First-principles data

Calculations on crystalline Hf$_{3}$Au on an amorphous Al$_{2}$O$_{3}$ substrate with r2SCAN with HSE06 band edges (remark: a learned potential made the glass; doubtful) yield a hole Schottky barrier of 4.677 eV.
Calculations on crystalline Cu$_{3}$Ir on an amorphous Al$_{2}$O$_{3}$ substrate, with 7 interfacial O atoms per nm² with r2SCAN with HSE06 band edges (remark: a learned potential made the glass; doubtful) yield a hole Schottky barrier of 1.918 eV.
With r2SCAN with HSE06 band edges, we obtain for CuTc on an amorphous SiO$_{2}$ substrate (remark: a learned potential made the glass; doubtful) a hole Schottky barrier of 5.002 eV.
With r2SCAN with hybrid band edges, we obtain for amorphous B$_{0.7}$Ge$_{0.3}$O$_{1.65}$ on top of GaN (remark: a learned potential made the glass) a valence band offset (VBO, barrier for holes) of 2.783 eV.